Q: What does r²SCAN+rVV10 with HSE06 band edges give for a H_As center in ordered AlSb0.5As0.5 (P-4m2, #115) (an ordered alloy) (remark: spin-orbit coupling matters here, and is left out; a charge may not be stable)?
A: The (0/−1) level relative to the valence band maximum is 1.30 eV and the (0/−1) level's depth below the conduction band minimum is 0.04 eV.

Q: What does PBEsol on r²SCAN geometries give for an extra Au atom in amorphous Si3N4 (mean over cells' lowest sites) (remark: not checked against measurements; a learned potential made the glass; charge or spin leaves the guest in some cells; the guest binds to a flaw of the glass in some cells; an electronic state is unsure; this method may prefer other sites; inside a band)?
A: The (+3/+2) level relative to the valence band maximum is -0.67 eV.

Task: estimate the HSEsol result for a nearest-neighbor Sn_Hf–Sn_Hf pair in monoclinic HfO2 (in its lowest form at each charge) (remark: not checked against measurements).
Answer: (+1/0) level relative to the valence band maximum 0.16 eV, d(E_T − E_V)/dp, +1/0 level -1 meV/GPa and rate of change with pressure of E_C − E_T for the (+1/0) level 12 meV/GPa

Task: estimate the HSE06 result for a nearest-neighbor C_Si–Sn_Si pair in α-quartz SiO2 (P3_221, #154) (in its lowest form at each charge) (remark: its two charges lie on unlike sites or axes; not checked against measurements).
Answer: (+1/0) level relative to the valence band maximum 0.96 eV, d(E_T − E_V)/dp, +1/0 level -110 meV/GPa and rate of change with pressure of E_C − E_T for the (+1/0) level 215 meV/GPa

Task: estimate the DD-RSH-CAM result for a Ta_Si center in hafnon (HfSiO4) (remark: spin-orbit coupling matters here, and is left out; less sure for a partly filled d or f shell; an unsure finite-size correction; the carriers may be the host's own; a charge may not be stable; this method missed its lab check).
Answer: (−4/−5) level relative to the valence band maximum 8.25 eV and (−4/−5) level's depth below the conduction band minimum 0.65 eV

Task: estimate the DD-RSH-CAM result for an I_As center in ordered In0.25Al0.75As (P-43m, #215) (an ordered alloy).
Answer: (+2/0) level relative to the valence band maximum 1.74 eV and (+2/0) level's depth below the conduction band minimum 0.52 eV

Task: estimate the r²SCAN with HSE06 band edges result for a Mn_i center in ordered Ga0.75Al0.25P (P-43m, #215) (an ordered alloy) (remark: a lower state may be missing; less sure for a partly filled d or f shell).
Answer: (+2/+1) level relative to the valence band maximum 1.19 eV, (+2/+1) level's depth below the conduction band minimum 1.10 eV, (+1/0) level relative to the valence band maximum 1.76 eV and (+1/0) level's depth below the conduction band minimum 0.53 eV

Task: estimate the HSE06 result for a Tc_Zr center in baddeleyite (ZrO2) (net spin 1 μB at charge +2 and 2 μB at charge +1).
Answer: (+2/+1) level relative to the valence band maximum 1.21 eV and (+2/+1) level's depth below the conduction band minimum 4.08 eV

Q: What does r²SCAN+rVV10 on r²SCAN geometries give for interstitial Bi in a-SiN:H with 20 at.% H (mean over cells' lowest sites) (remark: not checked against measurements; the glass is a bond-switching model; the guest binds to a flaw of the glass in some cells)?
A: The (+3/+2) level relative to the valence band maximum is 0.40 eV, the (+2/+1) level relative to the valence band maximum is 0.95 eV, the (+1/0) level relative to the valence band maximum is 1.54 eV and the (0/−1) level relative to the valence band maximum is 2.20 eV.

Q: What does DD-RSH-CAM give for Er on Mg's site in MgAl2O4 spinel (Fd-3m) (remark: a lower state may be missing; the host's gap may be too wide; the carriers may be the host's own; this method missed its lab check; 4f levels left out)?
A: The (+1/−1) level relative to the valence band maximum is 8.72 eV and the (+1/−1) level's depth below the conduction band minimum is 0.52 eV.

Q: What does DD-r²SCAN give for a nearest-neighbor Be_Al–C_N pair in w-AlN (in its lowest form at each charge) (remark: not checked against measurements)?
A: The (0/−1) level relative to the valence band maximum is 2.20 eV, the d(E_T − E_V)/dp, 0/-1 level is -2 meV/GPa and the rate of change with pressure of E_C − E_T for the (0/-1) level is 46 meV/GPa.

Q: What does r²SCAN+rVV10 on r²SCAN geometries give for interstitial Ti in a-SiN:H with 20 at.% H (mean over cells' lowest sites) (remark: not checked against measurements; the glass is a bond-switching model; inside a band)?
A: The (+4/+3) level relative to the valence band maximum is -0.54 eV.

Q: What does DD-r²SCAN give for a nearest-neighbor Al_La–N_O pair in A-type La2O3 (in its lowest form at each charge) (remark: its two charges lie on unlike sites or axes; not checked against measurements)?
A: The (+4/+2) level relative to the valence band maximum is 2.22 eV, the d(E_T − E_V)/dp, +4/+2 level is -30 meV/GPa and the rate of change with pressure of E_C − E_T for the (+4/+2) level is 33 meV/GPa.

Task: estimate the DD-r²SCAN result for a nearest-neighbor O_i–O_i pair in β-Si3N4 (P6_3/m, #176) (net spin 0 μB at charge 0 and 1 μB at charge -1, in a metastable form at charge -1).
Answer: (0/−1) level relative to the valence band maximum 2.54 eV and (0/−1) level's depth below the conduction band minimum 4.41 eV

Q: What does PBEsol on r²SCAN geometries give for an extra Mo atom in amorphous TeO2 (mean over cells' lowest sites) (remark: not checked against measurements; a learned potential made the glass)?
A: The (+6/+4) level relative to the valence band maximum is 1.11 eV.

Task: estimate the PBEsol on r²SCAN geometries result for interstitial Ni in a-SiOₓ with stoichiometry parameter x = 1.75 (mean over cells' lowest sites) (remark: not checked against measurements; the glass is a bond-switching model; charge or spin leaves the guest in some cells; an electronic state is unsure; inside a band).
Answer: (+3/+2) level relative to the valence band maximum -0.88 eV